{"formula": "germanium", "case": "nearest-neighbor C_Ge–N_Ge pair, at the measured lattice, charge -3, C1 symmetry, local vibrational mode: the highest of 5, mainly a stretch of C-N", "xc": "HSE", "harmonic frequency calculated in the 64-atom host supercell with one k-point [cm⁻¹]": 1716}